Simulation summary

When Be2Ge2P3Sb in C2 is calculated with DD-r²SCANH, the theoretical band-gap energy is 1.03 eV.
We ran r2SCAN on LiSrAs in P4/nmm (on the lattice of LiSrP) (remark: without LO-TO splitting) and found that its maximum zone-center phonon frequency (no LO-TO splitting) is 420 cm⁻¹.
We ran vdW-DF-cx on IrCuMg4 in P4/mmm and found that its N(E) within ~0.2 eV of EF is 0.339 states/eV per atom.
When BaLaS2F in P4/nmm is calculated with HSE06 (remark: without LO-TO splitting), the maximum zone-center phonon frequency (no LO-TO splitting) is 376 cm⁻¹.
We ran r2SCAN on LaZrN2I in P21/m (at 2 GPa) and found that its mean atomic volume is 22.8 Å³ per atom.
When Pb3GeS3Se in R3m is calculated with PET-MAD-S 1.6 (machine-learned potential), the mean atomic volume is 25.7 Å³ per atom.
We ran r2SCAN on PtHgS2 in P3m1 and found that its E_f is -0.33 eV atom⁻¹.
We ran r2SCAN on Sc3RuGaAl2Ge2 in Amm2 (remark: doubtful) and found that its intrinsic resistivity at 300 K is 50.9 micro-ohm cm.